Computed values

## Mn_4 cluster adsorbed on Ir(111), before reaction with the surface
r2SCAN+rVV10 results
remark: this method missed its lab check
relative energy of the upright or heaped isomer with respect to the flat-lying isomer: 2.03 eV

## Fe_2 cluster on α-cristobalite SiO2(101) (2.4 OSiMe3/nm², 2.4 OH/nm²), before reaction with the surface
HSE06+D3(BJ)//r2SCAN+rVV10 results
remark: the same calculation in r2SCAN+rVV10 missed its lab check; may include a change of the surface itself; an atom lies within the surface; rests on an intact structure that is metastable against reacting with the surface; the flat form isn't level
relative energy of the upright or heaped isomer with respect to the flat-lying isomer: 0.07 eV

## 4-atom bismuth cluster supported on bare β-Si3N4(0001), before reaction with the surface
PBEsol results
remark: the same calculation in r2SCAN+rVV10 missed its lab check; the surface is metastable, as it has a lower form
relative energy of the upright or heaped isomer with respect to the flat-lying isomer: -0.60 eV

## Ta_6/ML-MoSe2 (ML = monolayer), before reaction with the surface
rev-vdW-DF2 results
remark: the same calculation in r2SCAN+rVV10 missed its lab check; rests on an intact structure that is metastable against reacting with the surface; the flat form isn't level
relative energy of the upright or heaped isomer with respect to the flat-lying isomer: -3.95 eV

## a 4-atom Sb cluster on bare Si(100), with buckled dimers (p(2×2)), unreacted with the surface
r2SCAN+rVV10 results
remark: this method missed its lab check
relative energy of the upright or heaped isomer with respect to the flat-lying isomer: 0.75 eV

## In_6 cluster on Mo(110) with a 1/2 ML (2×1) O overlayer in threefold hollows, before reaction with the surface
PBEsol results
remark: the same calculation in r2SCAN+rVV10 missed its lab check; a larger cell may hold a lower, longer shape
relative energy of the upright or heaped isomer with respect to the flat-lying isomer: 0.45 eV

## 3-atom Ru cluster on hydroxylated monoclinic HfO2(-111), with 2.3 terminal OH and 2.3 bridging OH per nm², before reaction with the surface
rev-vdW-DF2 results
remark: the same calculation in r2SCAN+rVV10 missed its lab check; rests on an intact structure that is metastable against reacting with the surface
relative energy of the upright or heaped isomer with respect to the flat-lying isomer: 0.10 eV

## a 4-atom Au cluster on monolayer 1T-SnS2, unreacted with the surface
HSE06+D3(BJ)//r2SCAN+rVV10 results
remark: the same calculation in r2SCAN+rVV10 missed its lab check
relative energy of the upright or heaped isomer with respect to the flat-lying isomer: -0.83 eV

## a 5-atom Ta cluster on bare rutile TiO2(110), unreacted with the surface
PBEsol results
remark: the same calculation in r2SCAN+rVV10 missed its lab check; rests on an intact structure that is metastable against reacting with the surface; depends on the slab's thickness
relative energy of the upright or heaped isomer with respect to the flat-lying isomer: -1.48 eV

## 2-atom Zn cluster on the bare NiAl(110) surface, before reaction with the surface
RPBE results
remark: the same calculation in r2SCAN+rVV10 missed its lab check
relative energy of the upright or heaped isomer with respect to the flat-lying isomer: 0.37 eV

## Zn 6-atom cluster supported on TiN(111) with a complete F layer occupying the next layer of N sites, before reaction with the surface
RPBE results
remark: the same calculation in r2SCAN+rVV10 missed its lab check; a larger cell may hold a lower, longer shape; an idealized termination
relative energy of the upright or heaped isomer with respect to the flat-lying isomer: -0.30 eV

## 6-atom Sb nanocluster on a single-layer 1T-HfS2 nanosheet, before reaction with the surface
r2SCAN+rVV10 results
remark: this method missed its lab check; the flat form isn't level
relative energy of the upright or heaped isomer with respect to the flat-lying isomer: -1.90 eV